First-principles data

* gas-phase dissociative ionization e⁻ + MoEtCl → MoEt⁺ (rearranged) + Cl + 2 e⁻: B2GP-PLYP-D3(BJ)//ωB97X-D3(BJ) (remark: not checked against measurements) 0 K thermochemical threshold energy 11.04 eV
* gas-phase dissociative ionization e⁻ + HfCl4(PMe3) → HfCl4⁺ + PMe3 + 2 e⁻: B2GP-PLYP-D3(BJ)//ωB97X-D3(BJ) (remark: not checked against measurements) 0 K thermochemical threshold energy 12.62 eV
* H-loss channel forming RhO⁻ in DEA to gaseous Rh(O)H: B2GP-PLYP-D3(BJ)//ωB97X-D3(BJ) (remark: not checked against measurements) 0 K thermochemical threshold energy 1.03 eV
* electron-attachment-induced cleavage of vapor-phase SnFI2 into neutral SnI2 and the atomic fluorine anion: ωB97M-V//ωB97X-D3(BJ) (remark: not checked against measurements) 0 K thermochemical threshold energy -0.15 eV
* gas-phase dissociative ionization e⁻ + MoCp(CO)2 → Mo(CO)2⁺ + Cp + 2 e⁻: ωB97M-V//ωB97X-D3(BJ) (remark: not checked against measurements) 0 K thermochemical threshold energy 11.10 eV
* electron-impact cracking of MoOCl(NH2) gas to MoO(NH2)⁺ + Cl + 2e⁻: CCSD(T)//ωB97X-D3(BJ) (remark: not checked against measurements; some of this molecule's thresholds have a large triples correction; a ground state's spin is unsure) 0 K thermochemical threshold energy 12.05 eV
* reaction RhCl(NH2)(g) + e⁻ → Rh(NH2)⁺(g) + Cl⁻(g) + e⁻: r2SCAN-D4//ωB97X-D3(BJ) (remark: not checked against measurements; a ground state's spin is unsure) 0 K thermochemical threshold energy 7.44 eV
* dissociative electron capture by TaF2(NH2) in the gas phase giving TaF2 + NH2⁻: PBE0-D3(BJ)//ωB97X-D3(BJ) (remark: not checked against measurements; a ground state's spin is unsure) 0 K thermochemical threshold energy 3.78 eV